DFT results

intermetallic BaPtGa (P2₁3); PBEsol; formation energy -0.79 eV/atom